formula; space group; system; method; remark; ²⁹Si isotropic hyperfine coupling constant [MHz]; b(²⁹Si) (A∥ = a + 2b) [MHz]
diamond cubic Si; Fd-3m; B on Si's site next to interstitial Mn, charge 0, spin 2, about Cs symmetry, nucleus: Si with 4 Si at 2.35 to 2.36 Å, 4.8 Å from the atom with the most spin, mean of 2 alike; HSE06 hybrid DFT; the isotropic part lacks core polarization; -3.88; -0.73
β-Si3N4; P63/m, No. 176; V(N)-P(Si), charge -1, spin 1/2, on the N site with 3 Si at a mean 1.74 Å, about C1 symmetry, nucleus: Si with 4 N at 1.73 to 1.74 Å, 5.03 Å from the atom with the most spin; r2SCAN on HSE06 geometries; "this charge is never the stable one; the isotropic part lacks core polarization"; -51.4; -2.58
α-quartz SiO2; -; point defect S(O), charge +1, spin 1/2, about C1 symmetry, nucleus: Si with 3 O at 1.58 to 1.59 Å and 1 S at 2.17 Å, 2.17 Å from the atom with the most spin, mean of 2 alike; r2SCAN on HSE06 geometries; the isotropic part lacks core polarization; 21.3; 0.61
4H-SiC; -; B(C)-B(C), 4H polytype, charge +1, spin 1/2, on the quasi-cubic site of C and the quasi-cubic site of C, about C1 symmetry, nucleus: Si with 2 C at 1.83 to 1.84 Å and 2 B at 1.97 to 1.98 Å, 1.98 Å from the atom with the most spin; DD-PBE0 on HSE06 geometries; "probably depends on the cell's size; the isotropic part lacks core polarization"; 10.4; 2.37
sinoite (Si2N2O); -; point defect Cu(Si), charge -2, spin 1/2, about C1 symmetry, nucleus: Si with 1 O at 1.63 Å and 3 N at 1.65 to 1.74 Å, 2.98 Å from the atom with the most spin; HSE06 hybrid DFT; the isotropic part lacks core polarization; 5.43; 0.47
zinc-blende SiGe; -; V(Si)-V(Ge), an ordered alloy, charge -1, spin 1/2, about C1 symmetry, nucleus: Si with 4 Ge at 2.39 to 2.42 Å, 2.39 Å from the atom with the most spin; PBEsol on HSE06 geometries; "the ground state is unsure; sensitive to the k-mesh; the isotropic part lacks core polarization"; -10.4; -3.34